[r²SCAN+rVV10] C7H20Cl3CoN4O5 [No. 7]: theoretical direct gap E_g^dir = 2.45 eV
[HSE06] PuLiRbCl5 [No. 15]: theoretical direct gap E_g^dir = 3.53 eV
[HSE06] Fr2Rb2OAt2 [I4/mmm]: theoretical direct gap E_g^dir = 1.78 eV, theoretical band gap with SOC = 1.76 eV, theoretical minimum direct band gap with spin-orbit coupling = 1.76 eV
[GW (G0W0 from r²SCAN)] SiAsS3 [No. 12]: theoretical direct gap E_g^dir = 2.68 eV, quasiparticle renormalization factor Z at the VBM = 0.76, Z factor at the conduction band edge = 0.78, theoretical band gap with SOC = 2.60 eV, theoretical minimum direct band gap with spin-orbit coupling = 2.65 eV